DFT results

GGA-PBEsol run on fcc Ni, magnesium on a lattice site, 1 in 27 finished: substitution energy = 0.0 eV
GGA-PBEsol run on CuRh2Se4 (space group I41/amd), substitutional titanium impurity at the rhodium site, 1 in 8 finished: substitution energy = -2.4 eV
HSE run on CsHS (space group I4/m), substitutional antimony impurity at the sulfur site, 1 in 8 (remark: doubtful: it includes the strain energy of another functional's geometry) finished: substitution energy = 3.0 eV
SevenNet-0 (machine-learned potential) run on Mg2NbIn (space group P4/mmm), substitutional cadmium impurity at the indium site, 1 in 8 finished: substitution energy = 0.4 eV